{"compound": "film of R-3m MgAl2Se4(0001) on Pnma Ca3AsN(110)", "method": "r2SCAN+rVV10", "work of interfacial separation [J/m^2]": 0.29, "shortest film–substrate distance [Å]": 3.16, "potential step due to the interface dipole [eV]": 0.70}
{"compound": "F-43m ZnTe(100) on a F-43m CdS(100) substrate, lattice match 2", "method": "DFT-HSE06", "VBO (ZnTe relative to CdS) [eV]": 1.44}
{"compound": "InP0.625Sb0.375/CdSe on InP0.4375Sb0.5625(110)", "method": "HSE06+SOC", "remark": "this method failed a lab check: barrier for electrons", "CBO (CdSe relative to InP0.625Sb0.375) [eV]": 0.050}
{"compound": "P63/mmc ZrNi3(0001)/C2/m Y2Si2O7(010) Schottky contact", "method": "r2SCAN+rVV10 with HSE06 band edges", "remark": "this method failed a lab check: a barrier's change between two metals on one substrate", "Ec − EF at the interface [eV]": 2.45, "EF − Ev at the interface [eV]": 4.17}
{"compound": "Fm-3m DyH2(110) on F-43m ScPdSb(110)", "method": "r2SCAN+rVV10 with HSE06 band edges", "remark": "this method failed a lab check: a barrier's change between two metals on one substrate; 4f levels left out", "Ec − EF at the interface [eV]": 0.44, "EF − Ev at the interface [eV]": -0.04}
{"compound": "film of P-4m2 InGaP2(112) [zincblende (110)] on P-4m2 AlGaAs2(100) [zincblende (110)], lattice match 3", "method": "r2SCAN+rVV10", "work of separation (WoS) [J/m^2]": 1.96, "shortest cross-interface distance d_min [Å]": 2.36, "interface dipole barrier [eV]": 0.02}
{"compound": "largely disordered AlSr/a-Al2O3 interface", "method": "DFT-r2SCAN", "remark": "a learned potential made the glass; this method failed its lab check", "eWF [eV]": 3.173}
{"compound": "BiScO3/KNbO3 on KNbO3(001)", "method": "a dielectric-dependent hybrid+SOC", "VBO (BiScO3 relative to KNbO3) [eV]": 0.596, "calculated band gap Eg of BiScO3 [eV]": 3.518, "calculated band gap Eg of KNbO3 [eV]": 2.889}
{"compound": "Sb(0001) on B-ended aluminium diboride-structured ScB2(11−21)", "method": "r2SCAN+rVV10", "work of separation (WoS) [J/m^2]": 1.17, "angle of contact [deg]": 0, "interfacial distance [Å]": 1.95}
{"compound": "a-SiO2/largely crystalline HfO2 with a mixed ScO_x–SrO_x layer (50% Sc, 50% Sr)", "method": "DFT-r2SCAN", "remark": "a learned potential made the glass", "shift in threshold voltage [V]": -0.715, "change in thickness on adding the layer [Å]": 2.294, "energy per cation with respect to the bulk crystalline oxide [eV]": -0.525}
{"compound": "Pt3Sn(111) on SiO2(001) (α-cristobalite type)", "method": "r2SCAN+rVV10", "interfacial distance [Å]": 1.22}
{"compound": "film of Fm-3m MgO(100) on I4/mmm WSi2(001)", "method": "r2SCAN+rVV10", "remark": "this method missed its lab check", "clamped-ion relative permittivity of the film in the thickness direction": 3.02}